When rhombohedral VRbS2 (R-3m, no. 166) is calculated with DFT-PBEsol (remark: without LO-TO splitting), the highest Γ-point phonon frequency is 300 1/cm.
We ran DFT-r2SCAN on alpha-Bi and found that its unit cell dimension a is 4.535 Å, its c is 12.36 Å, its volumetric mass density is 9.458 g/cc, its average nearest-neighbor distance is 3.073 Å, its minimum first-shell coordination distance d_min of Bi is 3.073 Å and its largest Bi–ligand distance in the first coordination shell is 3.628 Å. In experiments on Bi (R-3m), a = 4.546, c = 11.862 Å (trigonal) and the density is 9.8 g/cm³ (A7, 293 K).
When orthorhombic Cd2CaSSe2 (Imm2, no. 44) is calculated with PET-OMat-S (machine-learned potential), the polycrystalline shear modulus in the Voigt-Reuss-Hill approximation is 9.65 GPa, the E_VRH is 26.89 GPa, the VRH Poisson's ratio is 0.394, the v_L (polycrystal) is 3.645 km/s, the polycrystalline transverse sound velocity is 1.527 km/s and the Debye characteristic temperature from elastic data is 164.7 K.
When Fe5PtPdNi (Amm2) is calculated with MACE-MPA-0 (machine-learned potential), the mean atomic volume is 13 Å3/atom.